DFT results

DFT (r2SCAN) gives Ac₂RuO₆ [#14] an opposite-spin valence band edge below the VBM of 0.79 eV and an absolute difference between majority- and minority-spin CBM energies of 0.52 eV.